Computed values

crystal & space group & case & method & remark & result \\
\hline
the reaction MoOCl4* → MoOCl3* + Cl* on Si-terminated tetragonal MoSi2(112) & - & - & RPBE//rev-vdW-DF2 & the surface itself rearranges; the barrier may be too low, as DFT didn't follow the whole path; it probably has a faster way to split & E$_{TS}$ − E$_{IS}$, with the adsorbed reactant as initial state 0.07 eV; apparent activation energy relative to the gas-phase reactant -1.48 eV \\
amorphous In-Zn oxide (In:Zn = 1:2) & - & O atom (neighbours Zn at 1.92 Å (which has 4 O), Zn at 1.95 Å (4 O), In at 2.09 Å (6 O); 3.96 Å from the defect) at an O vacancy (charge 0; the missing O was bonded to 2 In and 2 Zn; nearest metals In at 1.5 Å, Zn at 1.9 Å, In at 2.6 Å, Zn at 3.0 Å and Zn at 3.0 Å) & HSE06 ΔSCF on r²SCAN geometries & not checked against measurements; a learned potential made the glass & ΔE$_{B}$(O 1s) with respect to the pristine-film O average -0.74 eV \\
reaction of Si(NH$_{2}$)$_{2}$F-NHSiH$_{3}$ (SiN cluster model) with liquid water to break the Si-N bond & - & 1 further explicit water, in pure water, associative path & ωB97M-V/SMD//B3LYP-D4 & this method missed its lab check & product-complex free energy at 25 °C, referenced to the free reactants -54.1 kJ mol⁻¹ \\
reaction Ni(PF3)4* → Ni(PF3)3* + PF3* on Al/Ni-terminated NiAl(110) precovered with 4.9 Al(CH3) per nm² & - & surface cell area 1.64 nm² & rev-vdW-DF2 & this method missed its lab check on clean surfaces' barriers; only an estimate, as no saddle converged; the clean surface's cell may differ in width & transition-state energy relative to that on the clean surface, both referenced to the gas phase -0.73 eV \\
TiN(111), with a full layer of O in the places of the next N, after adsorbing 12.9 F per nm² & - & 0.93 nm² surface cell & RPBE//r²SCAN+rVV10 & a rebuilt layer, which a real surface needn't reach & vacuum level relative to the Fermi level 6.48 eV; change in work function from the unmodified surface 1.12 eV \\
Si-N cleavage reaction in silicon nitride wet etching by aqueous OH⁻ (model cluster Si(NHSiH$_{3}$)$_{2}$(NH$_{2}$)-NHSiH$_{3}$) & - & 3 additional explicit H₂O, etchant at 1 mol L⁻¹, associative reaction path & ωB97M-V/SMD//B3LYP-D4 & this method missed its lab check; ωB97M-V's Si-N barriers are far below those from measured etch rates & Gibbs free energy of activation ΔG‡ at 25 °C for the greatest climb from the reactants or any previously reached minimum 55.1 kJ mol⁻¹; decadic logarithm of the Eyring–Polanyi rate per bond in s⁻¹ at 25 °C with etchant at 1 mol dm⁻³ 3.1; Eyring log(k$_{2}$/M⁻¹ s⁻¹) per bond at 25 °C and infinite dilution 3.1 \\
reaction 3 MoO2I2(g) → Mo(s) + 2 MoOI3(g) + 2 O2(g) & - & - & rev-vdW-DF2 & this method missed its lab check, putting depositions too far uphill & reaction energy from total electronic energies 9.95 eV; ΔG$_{rxn}$ (200 °C, each gas at 1 bar) 9.08 eV; ΔG$_{rxn}$ (300 °C, each gas at 1 bar) 8.91 eV; ΔG$_{rxn}$ (400 °C, each gas at 1 bar) 8.74 eV \\
the gas-phase dissociation CBr → C + Br & - & - & B2GP-PLYP-D3(BJ)//ωB97X-D3(BJ) & not checked against measurements & dissociation energy at 0 K 3.28 eV \\
GaN & - & (Fe$_{Ga}$ + V$_{N}$) complex, charge +2, spin 2, about Cs symmetry, nucleus: Ga with 4 N at 1.92 to 1.95 Å, 3.24 Å from the atom with the most spin & r²SCAN on HSE06 geometries & - & Voronoi atomic spin population ρ 0.011 electrons \\
aqueous cleavage of the Si-H bond of Si(SiH3)3-H (a cluster model of silicon) by HF2⁻ with NH4⁺ & - & reactants plus 3 explicit H2O, preformed etchant complex conc. 1 M, associative mechanism & LC-ωPBE-D3(BJ)/SMD//B3LYP-D4 & this method missed its lab check; the change with temperature is unreliable & common logarithm of the transition-state theory (TST) rate per bond per second with 1 molar pre-associated etchant at 80 °C -2.0 \\
HfZrO$_{4}$ & Pc, monoclinic & Al$_{Zr}$, polar orthorhombic phase, Hf and Zr in alternate (001) planes, charge 0, spin 1/2, about C1 symmetry, nucleus: Zr with 7 O at 2.00 to 2.47 Å, 2.47 Å from the atom with the most spin & r²SCAN on HSE06 geometries & a lower, rearranged state exists & quadrupolar coupling constant of ⁹¹Zr -37.6 MHz; Voronoi atomic spin population ρ -0.008 electrons \\
Si dangling bond back-bonded to three O atoms near the SiO$_{2}$/Si(001) interface & - & 3.1 Å into the amorphous SiO2 from interface 1, total charge 0, reaction: Si• + H2 → Si-H + H & r²SCAN+rVV10 + transition-state theory with a kT/h prefactor & one path at one site in one model; an end point may not be fully relaxed; the same calculation in HSE06 missed its lab check & lg(k$_{f}$/s⁻¹), ZPE-corrected, at 125 °C 8.4; lg(k$_{f}$/s⁻¹), ZPE-corrected, at 400 °C 10.5 \\
Ru(0001) with 1.0 Cl per nm² on its terrace & - & etch step *RuO2 + *Cl → RuO2Cl(g) (the Ru is an adatom, and takes Cl from the terrace), 1.01 nm² cell & RPBE//r²SCAN+rVV10 & not checked against measurements; the open-shell product is less sure & ΔE$_{rxn}$ (to separated products) 3.46 eV; product desorption energy from the most stable adsorption geometry found 3.04 eV \\
an O vacancy with added H near the interface of amorphous Al2O3 on amorphous InGaZnO4 & - & 6.6 Å into the amorphous InGaZnO4 from interface 2 & DFT (r2SCAN) & one site in one model; a lower structure may be missing; the passivant doesn't stay bonded at the defect; includes a wider rearrangement of the stack; not checked against measurements & passivation reaction energy at the midgap Fermi level of amorphous InGaZnO$_{4}$, chemical potential set by H$_{2}$ molecules (negative if exothermic) -1.50 eV \\
isolated Cd⁰–Sn⁰ atom pair & - & lowest state found, impact parameter b = 0, vs. E$_{cm}$ & scalar-relativistic Hartree-Fock & not checked against measurements & minimum approach distance at an energy of 1 eV 2.333 Å; minimum approach distance at an energy of 3 eV 2.105 Å; minimum approach distance at an energy of 10 eV 1.808 Å; minimum approach distance at an energy of 30 eV 1.530 Å; minimum approach distance at an energy of 100 eV 1.243 Å; minimum approach distance at an energy of 300 eV 0.985 Å \\
substitutional nitrogen impurity (N_O) in an amorphous oxide of Ga and Zn in the atomic ratio 1:2 & - & where the host O had one 1.89 Å bond to Ga and three bonds to Zn of 1.96, 2.01 and 2.02 Å & HSE06 (relaxed in HSE06) & a learned potential made the glass; not checked against measurements, and a related check on crystals missed; the RPA puts such levels lower in energy; one site in one model & (+/-) thermodynamic transition level below the conduction band edge 0.86 eV \\
amorphous Si$_{28}$B$_{6}$P$_{4}$O$_{75}$ (BPSG, 3 B : 2 P : 14 Si) & - & reaction B-O + NH3 → B-NH2 + H-O of one molecule with one B-O bond, single site chosen for a low-energy product: bond length 1.36 Å, B under attack bound to 3 O, departing O bound to 1 B and 1 Si with a bond angle of 149° & PBE0-D3(BJ) on r²SCAN+rVV10 geometries & the same calculation in r2SCAN+rVV10 missed its lab check on reaction energies; the glass is a bond-switching model; other bonds change too & net reaction energy E$_{rxn}$ (reference: molecule in vacuum and empty glass matrix, negative values favorable) -0.75 eV \\
HfCl$_{3}$⁺ + H + 2e⁻ channel in electron ionization of gaseous HfHCl$_{3}$ & - & - & r²SCAN-D4//ωB97X-D3(BJ) & not checked against measurements & thermodynamic threshold (T = 0 K) 10.94 eV \\
amorphous ternary oxide containing indium and zinc in a mole ratio of 1 to 3 & - & Zn atom (bonded to 4 O; 3.27 Å from the defect) at an O vacancy holding one H (charge -1; as H on metal; the missing O was bonded to 1 In and 3 Zn; nearest metals In at 1.4 Å, Zn at 1.8 Å, Zn at 2.1 Å, Zn at 2.7 Å and Zn at 3.3 Å) & LAK on r²SCAN geometries & such values missed their lab check; a learned potential made the glass; it may ionize in a larger cell; metals trap two of the electrons, and in HSE06 such forms are almost never as stable as charge +1 & electric quadrupole interaction constant C_Q(⁶⁷Zn) 20.0 MHz \\
ruthenium substituting for aluminum at the Σ9 (221)[1$\bar{1}$0] symmetric tilt grain boundary in CsCl-type RuAl & - & substituting on the most compressed Al site, one antisite atom per 0.80 nm² & DFT (r2SCAN) & not checked against measurements & impurity segregation energy with respect to a substitutional lattice site in bulk RuAl (negative if bound) -0.22 eV \\
O vacancy in the near-interface region of crystalline monoclinic HfO$_{2}$(001) on amorphous SiO$_{2}$ & - & 0.8 Å into the monoclinic HfO2 from interface 2, total charge +1, reaction: H in the O vacancy → the vacancy + H on a nearby anion & HISS & one path at one site in one model; not checked against measurements & forward activation energy 2.55 eV; reverse energy barrier 0.54 eV; reaction energy ΔE$_{r}$ (E$_{FS}$ − E$_{IS}$) 2.01 eV \\
OH-terminated amorphous HfO$_{2}$ (6.7 OH nm⁻²) & - & surface Hf atom (bonded to 6 O, and to Cl of the adsorbate; 1.4 Å below the adsorbate-free surface's top heavy atom) beside intact adsorbed TaCl5, surface coverage 0.84 nm⁻² & HSE06 ΔSCF on r²SCAN+rVV10 geometries & its lab check passed, but had no case like this; one small patch, and a learned potential made the glass; its calibration, in a metal, may not carry over; a bond of the surface opens; less sure for a transition metal in a compound & Hf 4f7/2 XPS peak position on a binding-energy scale zeroed at the adsorbate-free surface's vacuum level and calibrated with one measured line 21.31 eV \\
CO$_{2}$* dissociation to CO* + O* on the CoAl(110) surface exposing both Al and Co & - & - & RPBE//rev-vdW-DF2 & not checked against measurements & reaction energy E$_{rxn}$, non-interacting separate adsorbates -1.52 eV \\
gas-phase reaction RuCp2 + Si(NH2)4 → Ru(NH2)Cp + Si(NH2)3(cyclo[CHCHCHCHCH]) & - & second reactant: a molecular model of an amino group; surface modeled: silicon nitride & ωB97M-V//ωB97X-D3(BJ) & another of the model's groups binds in the highest saddle, which may lie too low & Eckart transmission coefficient for the highest-energy transition state at 100 °C 1; Eckart transmission coefficient for the highest-energy transition state at 200 °C 1; Eckart transmission coefficient for the highest-energy transition state at 300 °C 1; Eckart transmission coefficient for the highest-energy transition state at 400 °C 1 \\
gas-phase dissociative ionization e⁻ + TiCp(NH2) → TiCp + NH2⁺ + 2 e⁻ & - & - & CCSD(T)//ωB97X-D3(BJ) & not checked against measurements; a ground state's spin is unsure & thermodynamic threshold (T = 0 K) 15.47 eV \\
MgO & - & (H$_{i}$ + H$_{i}$) complex, charge 0, C3v symmetry, local vibrational mode: the highest of 4, mainly a stretch of H-H & HSE06 at r²SCAN's lattice & the structure may be metastable in r2SCAN; the structure changed as it relaxed; rough, as the stretch pulls hard on its neighbours & harmonic mode frequency ω (78-site supercell, Brillouin zone sampled at one point) 3439 cm^-1 \\
interstitial H in amorphous In-Ga oxide (In:Ga = 3:1) & - & charge -1, with H bonded to In at 1.80 Å, In at 1.93 Å, and 2.34 Å from the nearest O & DFT (r2SCAN) & a learned potential made the glass; this method's wavenumbers just missed their lab check & highest H vibrational frequency in the harmonic approximation 1790 cm^-1; Bader charge of the hydrogen atom -0.43 e \\
gaseous RuCl2 & - & name: ruthenium dichloride & ωB97M-V//ωB97X-D3(BJ) & - & contribution of ruthenium 4d atomic orbitals to the molecular orbital holding the excess electron in the relaxed anion 57 %; contribution of ruthenium 5s atomic orbitals to the molecular orbital holding the excess electron in the relaxed anion 36 %; contribution of chlorine 3p atomic orbitals to the molecular orbital holding the excess electron in the relaxed anion 6 %; root-mean-square radius of the excess electron's orbital at the optimized anion geometry 1.6 Å \\
the reactant complex of the gas-phase ligand exchange Si(CH3)3(N(CH3)2) + SiH2Cl2 → SiCl(CH3)3 + SiH2ClN(CH3)2 & - & singlet & ωB97M-V//ωB97X-D3(BJ) & not checked against measurements & relative enthalpy at 298 K (vs. separated reactants) -23.2 kJ mol⁻¹ \\
Si-Si bond oxidation in an aqueous medium with HO$_{2}$⁻ as the oxidant (silicon represented by a Si(OH)$_{3}$-SiH$_{2}$OH cluster) & - & 3 additional explicit waters, etchant concentration 1 mol L⁻¹, via a stepwise oxidation mechanism, not the lowest route located & ωB97M-V/SMD//B3LYP-D4 & this method missed its lab check & Gibbs free energy of activation ΔG‡ at 25 °C for the greatest climb from the reactants or any previously reached minimum 28.0 kJ mol⁻¹ \\
ZnInGaO$_{4}$ & R3m, rhombohedral & La$_{Zn}$ & r²SCAN with HSE06 band edges + a hydrogenic model with r²SCAN's band mass & less sure for a partly filled d or f shell; the host's gap may be too narrow; this method missed its lab check & (+/0) thermodynamic transition level above the valence band edge 3.00 eV; (+/0) thermodynamic transition level below the conduction band edge 0.03 eV \\
In-doped tetragonal (P42/nmc) HfO$_{2}$ with In on 6.25% of cation sites and compensating vacancies on 1.56% of O sites & - & fully relaxed, single Hf$_{30}$In$_{2}$O$_{63}$ SQS & r²SCAN+rVV10 & the tetragonal cell is distorted, and is tetragonal only on average & Bader charge of In (average) 1.99 e; Bader charge of Hf (average) 2.73 e; Bader charge of O (average) -1.37 e \\